First-principles data

ordered KMgSb0.25P0.75 (space group I4mm) by DFT (PBEsol) => shear modulus (Hill average) 18.70 GPa, Young's modulus (Hill average) 46.01 GPa, highest zone-centre vibration of the computed cell 333.0 cm⁻¹, energy of mixing from KMgSb and KMgP in the P4/nmm structure 18.07 meV/atom, Poisson's ratio (Hill average) 0.230, longitudinal speed of sound in a polycrystal 4.658 km/s
γ-VH2 (space group Fm-3m) by PET-OMat-S (machine-learned potential) => energy of formation -0.23 eV per atom